Crystal; Case; Method; Remark; Initial-state Bader charge of Mo (no core hole) [e]; Mo Bader charge (core-hole state, incl. hole charge) [e]; Range of initial-state Mo 3d5/2 core-level shifts among like atoms (max − min) [eV]
adsorbate-free Mo(110); "surface Mo atom (bonded to 10 Mo, and to Cl of the adsorbate; level with the adsorbate-free surface's top heavy atom; one of 3 alike) beside the adsorbed product of the step SiH2Cl* → SiH2* + Cl* (earlier: SiH2Cl2 dissociates at its bond to Cl), at a coverage of 0.89/nm²"; r2SCAN on r2SCAN+rVV10 geometries; the product may have lower forms; 0.12; -0.30; 0.08